First-principles data

DD-PBE0 on HSE06 geometries predicts that N on O's site next to Zn on In's site in bixbyite In2O3 in Ia-3 (charge +3, spin 1/2, on the In site with 6 O at a mean 2.19 Å, about C1 symmetry, nucleus: In with 6 O at 2.11 to 2.36 Å, 3.43 Å from the atom with the most spin) has a NQCC of ¹¹⁵In of 255 MHz and a Voronoi atomic spin population ρ of 0.005 electrons.
DD-PBE0 on HSE06 geometries predicts that an Al-for-Zn substitution next to a Li-for-Zn substitution (AlZn–LiZn) in InGaZnO$_{4}$ (IGZO) in P2/m (Ga and Zn ordered in rows, charge +1, spin 1/2, about C1 symmetry, nucleus: In with 6 O at 2.15 to 2.26 Å, 3.12 Å from the atom with the most spin) has a NQCC of ¹¹⁵In of 206 MHz and a Voronoi atomic spin population ρ of -0.003 electrons.
r²SCAN on HSE06 geometries gives an In-for-Hf substitution (InHf) in o-hafnium oxide in Pca2$_{1}$ (charge -2, spin 1/2, about C1 symmetry, nucleus: In with 5 O at 2.15 to 2.41 Å, part of the defect and with the most spin) (remark: this charge is never the stable one; the electron may be partly the host's own) a NQCC of ¹¹⁵In of -108 MHz and a Voronoi atomic spin population ρ of 0.401 electrons.